Simulation summary

Task: estimate the PET-OMAD-S (machine-learned potential) result for Ag2Pd5Pt [No. 10].
Answer: shear modulus (Hill average) 49.75 GPa, Young's modulus (Hill average) 136.3 GPa, highest zone-centre vibration of the computed cell 220.3 cm⁻¹, energy of mixing from Pt3Ag and Pd3Ag in the R-3m structure -11.62 meV/atom, Poisson's ratio (Hill average) 0.370 and longitudinal speed of sound in a polycrystal 4.297 km/s

Q: What does MACE-MPA-0 (machine-learned potential) give for Ag2BeSnTe4 [No. 82]?
A: The bulk modulus is 40 GPa.

Task: estimate the optB88-vdW result for AlAsIn4Sb4 [No. 160] (remark: doubtful: it includes the strain energy of another functional's geometry).
Answer: energy of formation -0.12 eV/atom

Q: What does PET-OMAD-S (machine-learned potential) give for Ti2Ta4N3 [Cm]?
A: The shear modulus (Hill average) is 125.0 GPa, the Young's modulus (Hill average) is 319.3 GPa, the Poisson's ratio (Hill average) is 0.277, the longitudinal speed of sound in a polycrystal is 5.692 km/s, the transverse speed of sound in a polycrystal is 3.162 km/s and the elastic Debye temperature is 449.3 K.

Task: estimate the r²SCAN result for CdPt3 [No. 221] (keeping the Pt3Ag lattice).
Answer: mean distance to the nearest neighbour 2.805 Å and mean distance from the Cd site to its 12 nearest neighbours 2.805 Å

Task: estimate the GGA-PBEsol result for Cu4LiZr [No. 216] ([110], [001] shear strain component = +3%) (remark: without LO-TO splitting).
Answer: top optical phonon 374 cm-1

Task: estimate the r²SCAN result for In2PbSn [No. 119] (+1% uniaxial deformation along [010]) (remark: doubtful).
Answer: mean Fermi velocity 10.04 10⁵ m/s

Task: estimate the r²SCAN result for BeCsP [No. 194].
Answer: hole mass (harmonic mean over directions) 0.420 m_e

Task: estimate the rev-vdW-DF2 result for CaRhN [P4/mmm] (remark: without LO-TO splitting).
Answer: top optical phonon 825 cm-1

Q: What does N12 give for O2Sb2Se [No. 139] (remark: without LO-TO splitting)?
A: The top optical phonon is 407 cm-1.

Task: estimate the PET-OMat-S (machine-learned potential) result for CdHg4Se2Te3 [No. 44] ((010) in-plane biaxial strain of +0.5%).
Answer: lowest optical phonon at the zone centre (negative if imaginary) 20.87 cm⁻¹

Q: What does HSE06 give for AuBr2Cs3 [No. 139]?
A: The lowest optical phonon at the zone centre (negative if imaginary) is 18.80 cm⁻¹.

Task: estimate the LDA result for HSSeY [No. 11].
Answer: hole mass (harmonic mean over directions) 0.496 m_e

Q: What does GGA-PBEsol give for GePd2SiTi2 [No. 160] (remark: without LO-TO splitting)?
A: The top optical phonon is 319 cm-1.

Task: estimate the r²SCAN result for Cu2InLa2 [No. 71].
Answer: energy of formation -0.36 eV/atom

Task: estimate the GGA-PBEsol result for F6FrRu [No. 148] (remark: doubtful: two programs disagree under PBEsol).
Answer: lowest optical phonon at the zone centre (negative if imaginary) 37.20 cm⁻¹

Task: estimate the SevenNet-0 (machine-learned potential) result for La4S2TeSeH4 [C2/m] (+0.75% biaxial strain in the (010) plane).
Answer: energy relative to the unstrained cell 0.814 meV/atom and mean in-plane stress, positive in tension 0.895 GPa

Q: What does r²SCAN give for PbSbY2Zr2 [No. 74]?
A: The mean distance from Sb to its 9 nearest neighbours is 3.133 Å.

Q: What does HISS+SOC give for GaS2Sb3Se2Te2 [No. 8] (remark: doubtful: it includes the strain energy of another functional's geometry)?
A: The energy of mixing from Sb3GaSe4Te2 and Sb3GaS4Te2 in the Cm structure is -7.561 meV/atom.

Task: estimate the PET-OMAD-S (machine-learned potential) result for Al3InSb4 [No. 8].
Answer: volume 30.3 Å³/atom

Task: estimate the GGA-PBEsol result for S3SeSn2 [No. 44].
Answer: volume 24.0 Å³/atom

Task: estimate the r²SCAN result for CoGa5La [No. 123].
Answer: energy of formation -0.40 eV/atom

Q: What does v2-sregTM give for CuTi [No. 51]?
A: The net moment is 0.17 μB/atom.

Q: What does GGA-PBEsol give for HfScSn [No. 129]?
A: The density of states within about 0.2 eV of the Fermi level is 0.685 states/eV per atom, the Drude plasma energy (mean over directions) is 3.004 eV, the Drude plasma energy (in the basal plane) is 3.476 eV, the Drude plasma energy (along c) is 1.705 eV, the resistivity times mean free path, ρλ (mean over directions) is 19.17 10⁻¹⁶ Ω m² and the resistivity times mean free path, ρλ (in the basal plane) is 14.61 10⁻¹⁶ Ω m².

Task: estimate the GGA-PBEsol result for CrTiCoSi [F-43m] (on the lattice of CrMnCoSi).
Answer: net moment 0.25 μB/atom

Task: estimate the PET-OMAD-S+D3(BJ) (machine-learned potential) result for Ga5PAs4 [R3m].
Answer: energy of formation -0.28 eV/atom

Q: What does GGA-PBEsol give for CoPdCu2In [P3m1] (remark: not the ground state)?
A: The volume is 14.7 Å³/atom.

Q: What does HSE06 give for chalcopyrite CuInS2 ((001) in-plane biaxial strain of +1%)?
A: The strain normal to the (001) plane is -1.244 %.

Task: estimate the PBEsol+DMFT result for PPdSc [No. 189].
Answer: largest lasting moment of a d shell in the paramagnet 0.000 μB, largest instantaneous moment of a d shell 0.744 μB and mass enhancement of the quasiparticles 1.005

Task: estimate the r²SCAN result for A-type O3Y2 [No. 164] (+1.5% uniaxial deformation along [1-100]).
Answer: mean transverse strain -0.620 %

Task: estimate the r²SCAN result for Y2S [P63mc] (remark: doubtful).
Answer: resistivity from phonons at 300 K (in the basal plane) 146.1 μΩ cm, resistivity from phonons at 300 K (along c) 113.5 μΩ cm, electron-phonon coupling constant λ 0.609 and electrons' mean free path at 300 K 3.131 nm

Task: estimate the BEEF-vdW result for Pd2Si [P-62m].
Answer: density of states within about 0.2 eV of the Fermi level 0.222 states/eV per atom